Computed values

[r2SCANh] RbCd₃ZnPAs₂ [Pmm2]: volume = 25.4 Å³ per atom